{"compound": "Ag2MnO6Te", "space_group": "Imma, No. 74", "method": "r2SCAN+U+rVV10", "heat of formation [eV atom⁻¹]": -1.06}
{"compound": "Sc4RuCl6", "space_group": "Pbam", "method": "a learned potential, on a structure that the potential relaxed and DFT didn't", "equilibrium volume V0 from ML force field relaxation only (no DFT relaxation) [Å3/atom]": 24.79, "E_f (MLIP energy and geometry, not DFT-relaxed) [eV atom⁻¹]": -1.866, "MLP-predicted formation energy with respect to competing phases for a structure relaxed by the MLP only, without DFT [meV atom⁻¹]": 54}